Computed values

At the HSE06 with spin–orbit coupling level, conduction-band electrons in Ba3Ga2O6 (space group #139) shows a Seebeck coefficient at 600 K and a carrier concentration of 1e+18 cm⁻³ of -496 uV/K, a Seebeck coefficient at 600 K and a carrier concentration of 1e+19 cm⁻³ of -301 uV/K and a Seebeck coefficient at 600 K and a carrier concentration of 1e+20 cm⁻³ of -127 uV/K.

According to DFT-r2SCAN, Ba2TaMoN5 (space group #36) has an energy of the nonpolar reference structure relative to the polar phase of 462 meV/atom.